Formula, Space group, System, Theory, Remark, Result, experiment
MnO2, I4/m, "(110) surface, 6.9 Å film", HISS, not the ground state, CBM depth below vacuum 6.94 eV, "MnO2 (β, P42/mnm): electron affinity 5.29 eV (pyrolytic, n-type, high vacuum after heat treatment)"
ScMnO3, P21/c, "N substituting for O (site 1 of 3), 1 in 24", r2SCAN+rVV10, not the ground state, net spin magnetic moment per cell 31 μ_B; largest on-site spin moment 3.445 μ_B, -
NbPt2, Immm, "Ni substituting for Pt, 1 in 18", r2SCAN+rVV10, -, substitution energy E_sub 0.84 eV, -
TiNb14Al, No. 123, "neutral niobium monovacancy (site 4 of 5), 32-atom supercell, elemental reference states", DFT (PBEsol), -, E_f 2.14 eV, -
Sc4BiAsSe2, No. 10, -, DFT-LDA, -, density of states within about 0.4 eV of the Fermi energy 0.474 states/eV per atom, -
Pb2ClF5, No. 107, -, MGGAC, -, average electron effective mass 0.56 m_e, -
Ir2Rh, No. 164, "(10-10) surface, d_slab = 9.3 Å", HISS, doubtful: it includes the strain energy of another functional's geometry, surface energy 3.29 J/m^2, -
ScHfZn2, No. 225, "(110) surface, d_slab = 6.9 Å", DFT (r2SCAN), -, surface energy 1.63 J/m^2, -
Sr2CdO3, No. 164, "(10-10) surface, d_slab = 12.3 Å", DFT (r2SCAN), -, surface energy 1.37 J/m^2, -
Sn5S6Se4, Cm, "Cl substituting for Se (site 3 of 4), 1 in 8", HSE06+D3(BJ), doubtful: it includes the strain energy of another functional's geometry, substitution energy E_sub -0.35 eV, -
TiNb, No. 129, "(110) surface, d_slab = 4.6 Å", DFT (r2SCAN), -, surface energy 1.98 J/m^2, -
MgHgZnSe3, No. 156, "thallium replacing mercury, 1 of 4 replaced", DFT (r2SCAN), "doubtful: the moment doesn't fit the electron count, so bands are partly filled on this k-mesh", net spin magnetic moment per cell 0.778 μ_B; largest on-site spin moment 0.153 μ_B, -
Sc2Sb2Se3Te3, -, sheet, DFT (PBEsol), -, calculated largest spacing between adjacent energy levels near the Fermi level 0.734 eV; calculated HOMO-LUMO gap 0.734 eV, -
PdPt2NiGe2, P3m1, "(11-20) surface, 8.0 Å film", BEEF-vdW, -, density of states within about 0.2 eV of the Fermi energy 0.584 states/eV per atom, -
4H-SnS2, -, "chromium replacing tin, 1 of 8 replaced", rVV10, doubtful: the cell isn't fully relaxed, substitution energy E_sub -0.03 eV, -
YCu4P2, No. 136, "(001) surface, d_slab = 7.5 Å", r2SCAN+SOC, doubtful: it includes the strain energy of another functional's geometry, surface energy 1.28 J/m^2, -